{"formula": "TiMnPd4", "sg": "C2/m", "xc": "DFT (r2SCAN)", "enthalpy of formation [eV/atom]": -0.53}
{"formula": "LaCeGeI2", "sg": "P3m1", "xc": "r2SCAN+rVV10", "ΔE_hull [meV atom⁻¹]": 2, "cohesive energy per atom [eV/atom]": 4.54, "D_calc [g/cc]": 5.43}
{"formula": "LiGd4CuO8", "sg": "Cmmm", "xc": "DFT (r2SCAN)", "Bader volume averaged over Li sites [Å^3]": 3.4, "Bader volume averaged over Gd sites [Å^3]": 14.2, "Bader volume averaged over Cu sites [Å^3]": 10.6, "Bader volume averaged over O sites [Å^3]": 13.3}
{"formula": "Ti2Pd2InSb", "sg": "I-42d", "xc": "r2SCAN shifted to the HSE06 gap", "n⊥c (λ = 589 nm)": 4.01, "refractive index nc at 589 nm": 3.76}
{"formula": "SrRhPt", "sg": "Imma", "xc": "DFT (r2SCAN)", "cell volume per atom [Å³ per atom]": 19.3}
{"formula": "Cs6BaBr8", "sg": "R-3", "xc": "r2SCAN+rVV10", "cell volume per atom [Å³ per atom]": 44.5}
{"formula": "YTiAs2", "sg": "R-3m", "xc": "DFT (r2SCAN)", "Bader volume averaged over Y sites [Å^3]": 15.1, "Bader volume averaged over Ti sites [Å^3]": 11.0, "Bader volume averaged over As sites [Å^3]": 28.3}
{"formula": "RbNa2CuS2", "sg": "I4/mmm", "xc": "r2SCAN+rVV10", "energy separation between the two highest valence bands [eV]": 0.00}
{"formula": "LiYb2OsO6", "sg": "P2_1/c", "xc": "DFT (r2SCAN)", "2p-projected electron count per O site in the occupied bands": 4.9, "occupied O 2p band center relative to the valence band maximum [eV]": -3.66}
{"formula": "C6H8BKN4", "sg": "Cmc2_1", "xc": "r2SCAN+rVV10", "ratio of bulk modulus to shear modulus": 2.02, "longitudinal elastic wave velocity (vl) [km s⁻¹]": 3.63, "sound velocity vT (shear mode) [km s⁻¹]": 1.99, "average sound velocity [km s⁻¹]": 2.21, "θD [K]": 302, "minimum lattice contribution to the thermal conductivity [W/m·K]": 0.89}
{"formula": "SnCO3", "sg": "Pnma", "xc": "DFT (r2SCAN)", "energy separation between the two highest valence bands [eV]": 0.00}
{"formula": "double perovskite barium nickel tungstate", "xc": "r2SCAN+U", "minimum tungsten–oxygen bond distance d_min [Å]": 1.93, "minimum nickel–oxygen bond distance d_min [Å]": 2.11, "minimum barium–oxygen bond distance d_min [Å]": 2.86}
{"formula": "Cr2(PO4)3", "sg": "R-3c", "xc": "r2SCAN+U", "computed band gap of the insulating spin channel [eV]": 3.18}
{"formula": "Sc4CoGe8", "sg": "Pmm2", "xc": "DFT (r2SCAN)", "volume-normalized absorption cross section of a small nanosphere in water (400–700 nm) [μm²/μm³]": 13, "volume-normalized absorption cross section of a small nanosphere in water (700–1350 nm) [μm²/μm³]": 5.8}
{"formula": "Ac2AgIrO8", "sg": "P-1", "xc": "DFT (r2SCAN)", "density of states at the Fermi energy [per eV per atom]": 0.082}
{"formula": "Ag2Sc2PaS6", "sg": "C2/m", "xc": "DFT (r2SCAN)", "energy offset ΔE to the next same-spin valence band [eV]": 1.57}
{"formula": "Y2ScZrO", "sg": "P4/mmm", "xc": "DFT (r2SCAN)", "lightness (L*)": 80, "CIELAB a* (+ red, − green)": 1, "CIELAB b* (+ yellow, − blue)": 2, "colour coordinate C* (CIELAB)": 2}
{"formula": "C13H13CuN3O3", "sg": "P2_1", "xc": "r2SCAN+rVV10", "enthalpy of formation [eV/atom]": -0.16}
{"formula": "Na3Cr2SbTe6", "sg": "C2/m", "xc": "r2SCAN+rVV10", "net spin moment [μB per atom]": 0.50}
{"formula": "HfCrSi", "sg": "P-62m", "xc": "DFT (r2SCAN)", "ε1 at 633 nm": 5.0, "imaginary dielectric function ε2(633 nm)": 24}
{"formula": "Ba2MgZn2", "sg": "C2/c", "xc": "DFT (r2SCAN)", "nearest-neighbour spacing d(Zn–Zn) [Å]": 2.57, "minimum magnesium–zinc bond distance d_min [Å]": 3.09, "minimum barium–zinc bond distance d_min [Å]": 3.44}
{"formula": "Rb4Pr3NpS8", "sg": "R-3m", "xc": "r2SCAN+rVV10", "n-type DOS effective mass [m₀]": 0.47, "CB effective density of states at 300 K [cm⁻³]": 8e+18, "E(next same-spin CB) − E(lowest CB) [eV]": 0.03, "spin splitting between the conduction band edges [eV]": 0.12, "effective hole mass [m₀]": 2.4, "density of states effective mass of holes [m₀]": 2.8}
{"formula": "TlPd2F5", "sg": "Imma", "xc": "DFT (r2SCAN)", "minimum palladium–fluorine bond distance d_min [Å]": 1.97, "minimum thallium–fluorine bond distance d_min [Å]": 2.89}
{"formula": "La2IrPdGe4", "sg": "Amm2", "xc": "DFT (r2SCAN)", "imaginary part of the dielectric constant due to interband transitions at 0.5 eV": 41, "imaginary part of the dielectric constant due to interband transitions at 0.75 eV": 38, "imaginary part of the dielectric constant due to interband transitions at 1 eV": 26, "imaginary part of the dielectric constant due to interband transitions at 1.25 eV": 20, "imaginary part of the dielectric constant due to interband transitions at 1.5 eV": 16, "imaginary part of the dielectric constant due to interband transitions at 2 eV": 13}
{"formula": "Sc2PtGa", "sg": "P2_1/m", "xc": "DFT (r2SCAN)", "average partial charge on scandium by Bader partitioning [e]": 1.57, "average partial charge on platinum by Bader partitioning [e]": -2.22, "average partial charge on gallium by Bader partitioning [e]": -0.91}
{"formula": "Sr3ZnSi2", "sg": "P21/c", "xc": "hybrid DFT (HSE06)", "computed band gap [eV]": 1.03}
{"formula": "BaCo(PO4)2", "sg": "R-3", "xc": "r2SCAN+U", "linear pressure coefficient of Eg [meV/GPa]": -15.3, "computed volume deformation potential of the band gap aV [eV]": 0.99, "computed direct-gap volume deformation potential aV [eV]": 0.92, "logarithmic volume derivative of the magnetic moment": 0.96, "incompressibility K [GPa]": 65.0}
{"formula": "ScRh2Sb", "sg": "Fm-3m", "xc": "DFT (r2SCAN)", "5p-projected electron count per Sb site in the occupied bands": 3.4, "barycentre of the filled part of the Sb 5p band referenced to the Fermi energy [eV]": -4.91}
{"formula": "Cu2US4", "sg": "Imma", "xc": "DFT (r2SCAN)", "highest spin moment in any atom-centred sphere [Bohr magnetons]": 1.21, "energy difference E_non-AM − EAM between the most stable non-altermagnetic and altermagnetic orders [meV per magnetic atom]": -5.9}
{"formula": "Zr6Au5In", "sg": "Immm", "xc": "DFT (r2SCAN)", "average partial charge on zirconium by Bader partitioning [e]": 1.35, "average partial charge on gold by Bader partitioning [e]": -1.51, "average partial charge on indium by Bader partitioning [e]": -0.55}
{"formula": "MnAu4Al2", "sg": "I4/mmm", "xc": "DFT (r2SCAN)", "density of states at the Fermi energy including spin-orbit interaction [per eV per atom]": 0.31}
{"formula": "K2LaAcS4", "sg": "P2/m", "xc": "r2SCAN+rVV10", "Bader volume averaged over K sites [Å^3]": 21.6, "Bader volume averaged over La sites [Å^3]": 21.7, "Bader volume averaged over Ac sites [Å^3]": 24.9, "Bader volume averaged over S sites [Å^3]": 36.9}